Simulation summary

We ran hybrid DFT (HSE06) on orthorhombic TiGaSi (space group Cmcm, No. 63) ((001) plane strained biaxially by -1.2%) and found that its near-Fermi-level density of states (DOS, window half-width ≈ 0.2 eV) is 0.334 states/eV per atom, its total energy per atom referenced to zero strain is 3.639 meV/atom and its mean in-plane stress (negative in compression) is -3.285 GPa.
We ran rVV10 on monoclinic Sn$_4$Te$_4$SSe$_3$ (space group Cm, No. 8) and found that its crystal density is 5.970 g/cc, its average nearest-neighbor distance is 2.880 Å, its lattice parameter a is 14.61 Å, its b lattice parameter is 8.488 Å, its cell parameter along the c axis is 5.629 Å and its conventional unit cell angle β is 91.37 degrees.
We ran PET-OMat-S+D3(BJ) (machine-learned potential) on SbS (space group P-3m1) (+0.75% shear strain between [11-20] and [0001]) and found that its lowest optical-branch frequency at the BZ center (negative for an imaginary mode) is 18.82 cm-1.
We ran DFT (PBEsol) on VIrPb (space group F-43m) (remark: doubtful) and found that its ε$_s$ is 55.2.
We ran hybrid DFT (HSE06) on cubic TiRuNiAl (space group F$\bar{4}$3m, No. 216) and found that its calculated band gap E$_g$ is 0.00 eV.
When orthorhombic Cd$_2$SeTe (space group Pmn2$_1$, No. 31) is calculated with DFT (PBEsol) (remark: without LO-TO splitting), the top zone-centre optical mode is 182 cm-1.
When tetragonal Ti$_2$ZnIn (space group P4/mmm, No. 123) is calculated with DFT (PBEsol), the elastic stiffness coefficient c$_{13}$ is 100.4 GPa, the elastic stiffness coefficient c$_{33}$ is 153.3 GPa, the elastic stiffness coefficient c$_{44}$ is 102.3 GPa, the Poisson's ratio (Voigt–Reuss–Hill average) is 0.299, the polycrystalline longitudinal elastic wave velocity v$_l$ is 5.198 km/s and the polycrystalline transverse sound velocity is 2.783 km/s.
When cubic V$_3$TaN (space group Pm$\bar{3}$m, No. 221) is calculated with HISS+SOC, the cell volume per atom is 12.6 Å3/atom.
We ran DFT (PBEsol) on orthorhombic SnSi$_4$C (space group Imm2, No. 44) (P = 12 GPa) and found that its cell volume per atom is 16.6 Å3/atom.
When orthorhombic SrCuO$_2$ (under +1.2% shear between [010] and [001]) is calculated with DFT (r2SCAN), the near-Fermi-level density of states (DOS, window half-width ≈ 0.2 eV) is 0.168 states/eV per atom, the total energy per atom referenced to zero strain is 0.503 meV/atom and the shearing stress (τ) is 0.942 GPa.
When monoclinic Li$_2$AlGaI$_8$ (space group C2, No. 5) (uniaxial [001] strain of +1.5%) is calculated with hybrid DFT (HSE06), the calculated band gap E$_g$ is 3.82 eV.
We ran PET-OMAD-S (machine-learned potential) on tetragonal Na$_2$ZnSiS$_4$ (space group I$\bar{4}$, No. 82) and found that its formation enthalpy is -0.97 eV/atom.
We ran DFT (PBEsol) on tetragonal Ba$_4$SnP (space group P4/mmm, No. 123) and found that its near-Fermi-level density of states (DOS, window half-width ≈ 0.2 eV) is 0.693 states/eV per atom, its modulus of rigidity (Hill average) is 10.03 GPa, its Hill-averaged Young's modulus is 26.60 GPa, its elastic stiffness coefficient c$_{11}$ is 40.15 GPa, its elastic stiffness coefficient c$_{12}$ is 22.78 GPa and its elastic stiffness coefficient c$_{13}$ is 12.83 GPa.
We ran hybrid DFT (HSE06) on HfPt3 (space group Pm-3m) (on the lattice of VPt3) and found that its near-Fermi-level density of states (DOS, window half-width ≈ 0.2 eV) is 0.041 states/eV per atom.
When monoclinic MgGeP$_2$O$_8$ (space group C2/m, No. 12) (uniaxial [001] strain of +1%) is calculated with r²SCAN-L, the cell volume per atom is 10.5 Å3/atom.
When tetragonal CuAu$_2$Zn$_3$ (space group P4/mmm, No. 123) is calculated with DFT (PBEsol), the near-Fermi-level density of states (DOS, window half-width ≈ 0.2 eV) is 0.238 states/eV per atom.